Simulation summary

compound & space group & system & observed & functional & result \\
\hline
ordered Zr$_{0.5}$Ti$_{0.5}$N & Pmmn & - & - & WC & electronic DOS in a window of about ±0.2 eV centered on the Fermi energy 0.334 states/eV per atom \\
TaRe & Cmmm & +0.5% uniaxial strain along [010] & - & r2SCAN meta-GGA & electronic DOS in a window of about ±0.2 eV centered on the Fermi energy 0.456 states/eV per atom; average Fermi velocity 7.445 10⁵ m/s \\
PdFe & P$\bar{6}$m2 & on the lattice of CoFe & unstrained PdFe (CuAuI type, P4/mmm): ordered moment 2.85 μB (for Fe) & revPBE & electronic DOS in a window of about ±0.2 eV centered on the Fermi energy 1.194 states/eV per atom; average Fermi velocity 3.055 10⁵ m/s; spin polarization P close to the Fermi level 26.54 %; largest atomic spin magnetic moment 2.124 Bohr magnetons \\
W2V3C5 & I-4m2 & - & - & SCAN & electronic DOS in a window of about ±0.2 eV centered on the Fermi energy 0.605 states/eV per atom \\
FePtPd$_2$Ni$_4$ & Pmm2 & -0.5% biaxial strain in the (010) plane & - & DFT (PBEsol) & electronic DOS in a window of about ±0.2 eV centered on the Fermi energy 1.122 states/eV per atom; spin polarization P close to the Fermi level -52.63 %; largest atomic spin magnetic moment 2.900 Bohr magnetons; energy relative to the unstrained structure 0.523 meV atom⁻¹; average in-plane normal stress (+ tensile, − compressive) -1.372 GPa \\
TiMoGe & P$\bar{6}$2m & - & - & DFT (PBEsol) & electronic DOS in a window of about ±0.2 eV centered on the Fermi energy 0.875 states/eV per atom; G$_H$ 66.34 GPa; Young's modulus E in the Hill approximation 177.9 GPa; single-crystal elastic constant C11 281.7 GPa; single-crystal elastic constant C12 171.2 GPa; single-crystal elastic constant C13 132.9 GPa \\
TiSSe & P$\bar{6}$m2 & on the lattice of MoSSe & - & PBE+D3(BJ) & electronic DOS in a window of about ±0.2 eV centered on the Fermi energy 0.407 states/eV per atom \\
NiCuAl2 & P4/mmm & +2% biaxial strain in the (001) plane, other dimensions held & - & revPBE & electronic DOS in a window of about ±0.2 eV centered on the Fermi energy 0.255 states/eV per atom \\
W$_2$Si & I4/mcm & on the lattice of Ta2Si & - & DFT (PBEsol) & electronic DOS in a window of about ±0.2 eV centered on the Fermi energy 0.658 states/eV per atom \\
Ag$_3$In$_3$SnSb & Pm & +2.4% biaxial strain in the (010) plane, other dimensions held & - & DFT-LDA & electronic DOS in a window of about ±0.2 eV centered on the Fermi energy 0.359 states/eV per atom; energy relative to the unstrained structure 10.24 meV atom⁻¹; average in-plane normal stress (+ tensile, − compressive) 2.776 GPa \\
Cu6InSn & P4/mmm & -1% biaxial strain in the (001) plane & - & PBE+D3(BJ) & electronic DOS in a window of about ±0.2 eV centered on the Fermi energy 0.285 states/eV per atom; average in-plane normal stress (+ tensile, − compressive) -1.696 GPa \\
RhCo & P$\bar{6}$m2 & +2.4% biaxial strain in the (10-10) plane & - & vdW-DF & electronic DOS in a window of about ±0.2 eV centered on the Fermi energy 1.131 states/eV per atom; average Fermi velocity 3.566 10⁵ m/s; spin polarization P close to the Fermi level -41.51 %; largest atomic spin magnetic moment 1.950 Bohr magnetons; energy relative to the unstrained structure 16.52 meV atom⁻¹; average in-plane normal stress (+ tensile, − compressive) 7.773 GPa \\
TaMoSe$_4$ & - & freestanding sheet, +1.5% uniaxial strain in its plane, at right angles to a shortest lattice vector & - & DFT (PBE) & electronic DOS in a window of about ±0.2 eV centered on the Fermi energy 0.557 states/eV per atom; energy relative to the unstrained structure 2.274 meV atom⁻¹; uniaxial membrane stress (negative in compression) 1.387 N/m \\
Mn6PtNiN2 & P4/mmm & - & - & LDA (VWN)+SOC & electronic DOS in a window of about ±0.2 eV centered on the Fermi energy 1.168 states/eV per atom \\
cobalt aluminide & P$\bar{6}$m2 & - & - & r2SCAN meta-GGA & electronic DOS in a window of about ±0.2 eV centered on the Fermi energy 0.483 states/eV per atom; average Fermi velocity 5.263 10⁵ m/s; spin polarization P close to the Fermi level -42.69 %; largest atomic spin magnetic moment 1.062 Bohr magnetons \\
Mg$_6$InSn & P4/mmm & - & - & DFT (PBEsol) & electronic DOS in a window of about ±0.2 eV centered on the Fermi energy 0.418 states/eV per atom \\